First-principles data

| Compound | Space group | Method | Magnetic moment [μB per atom] |
|---|---|---|---|
| tetragonal Mn2CuLi3Te4 | P-42m, #111 | r2SCAN | 0.00 |
| cubic Cs3OI | Pm-3m, #221 | r2SCAN+rVV10 | 0.00 |
| tetragonal TiFe2S4 | I-42m, #121 | r2SCAN | 0.00 |
| hexagonal SnPtLu | P-62m, #189 | PBEsol | 0.00 |
| orthorhombic BeLi4N2 | Pnnm, #58 | PBE | 0.00 |
| NaLi2MgAlS4 | Cc | r2SCANh | 0.00 |
| Ra4Bi2O | I4/mmm | HSE06 | 0.00 |
| monoclinic SrRbPS4 | P2_1, #4 | PBE | 0.00 |
| beta-NaFeO2-type MgSiN2 | - | HSE06 | 0.00 |
| NaCN | P63mc | PBE | 0.00 |
| CoTaN2 | P63/mmc | r2SCAN | 0.51 |
| orthorhombic MnCa2O3 | Immm, #71 | r2SCAN+U | 0.00 |